formula, symmetry, method, remark, "energy of mixing ΔE_mix (reference states: Li2GeO3 and Li2GeS3, both in space group Imm2) [meV per atom]"
Li2GeSO2, No. 9, PBEsol0, doubtful: it includes the strain energy of another functional's geometry, 112.7